Calculated properties

Formula	Case	Theory	Remark	Isotropic ⁶⁹Ga hyperfine coupling a [MHz]	Axial ⁶⁹Ga hyperfine coupling b (A∥ = a + 2b) [MHz]
hexagonal GaN	Sb-for-N substitution (Sb_N), charge +1, spin 1/2, about C1 symmetry, nucleus: Ga with 4 N at 1.92 to 1.96 Å, 5.01 Å from the atom with the most spin	r²SCAN on HSE06 geometries	the isotropic part lacks core polarization; in a test radical the isotropic part was over 25% off the all-electron value	12.6	4.34
β-Ga2O3	N-N pair (N_O–N_O), charge +1, spin 1/2, on the O site with 3 Ga at a mean 1.87 Å and the O site with 3 Ga at a mean 1.87 Å, about C2h symmetry, nucleus: Ga with 4 O at 1.83 to 1.86 Å, 4.16 Å from the atom with the most spin, mean of 4 alike	r²SCAN on HSE06 geometries	this charge is never the stable one; the isotropic part lacks core polarization; in a test radical the isotropic part was over 25% off the all-electron value	-3.25	0.20